Computed values

Q: What does r2SCAN with spin–orbit coupling give for electrons in BaSn2F6 [C2/c]?
A: The peak thermoelectric power factor per relaxation time at 300 K is 18 ×10¹⁰ W/(m K² s), the peak thermoelectric power factor per relaxation time at 600 K is 29 ×10¹⁰ W/(m K² s) and the peak thermoelectric power factor per relaxation time at 900 K is 34 ×10¹⁰ W/(m K² s).

Task: estimate the r2SCAN meta-GGA result for monoclinic LaCuTeS [P21/c].
Answer: frequency of the strongest IR mode 211 1/cm, integrated intensity of the strongest infrared absorption band 342 km/mol, combined IR intensity of all vibrational modes 1383 km/mol and ω_LO,max 291 1/cm

Task: estimate the r2SCAN+U result for rhombohedral SrLa3Mn3CrO12 [R3].
Answer: centroid of the Sr-projected phonon DOS 136 1/cm, centroid of the La-projected phonon DOS 125 1/cm, centroid of the Mn-projected phonon DOS 313 1/cm, centroid of the Cr-projected phonon DOS 321 1/cm and centroid of the O-projected phonon DOS 381 1/cm

Task: estimate the r2SCAN meta-GGA result for monoclinic lanthanum titanium tantalum oxide (LaTiTaO6) [C2] (remark: signs depend on the cell's orientation).
Answer: r43^el -0.32 pm/V, r12^el -0.10 pm/V, r32^el -0.32 pm/V, r52^el 0.12 pm/V, r41^el 0.13 pm/V and r22^el 0.21 pm/V